Computed values

- orthorhombic RuLaH5 [Immm]: AMSET without the carriers' screening of phonons (r2SCAN's bands fitted to HSE06's, with spin-orbit coupling) mobility of holes at 300 K by AMSET 22 cm²/(V s), peak power factor with holes at 300 K by AMSET 3.5 μW/(cm K²), Seebeck coefficient with 10¹⁹ holes per cm³ at 300 K by AMSET 255 μV/K, conductivity with 10¹⁹ holes per cm³ at 300 K by AMSET 29 S/cm, peak figure of merit with holes at 300 K for an assumed lattice 0.09, mobility of holes at 300 K by AMSET along the second-best axis 21 cm²/(V s)